Calculated properties

Q: What does r²SCAN give for tetragonal SmNaO₂ (I4₁/amd, No. 141) (remark: 4f moments left out)?
A: The net moment is 0.00 μB/atom.